Simulation summary

DFT-r2SCAN predicts that Sr2GeSe4 (Ama2) has a bulk modulus of 31 GPa. DFT-r2SCAN predicts that Sr2NiWO6 (101) (I4/m) has an adsorption energy of whole H2O in the try's functional of -0.84 eV.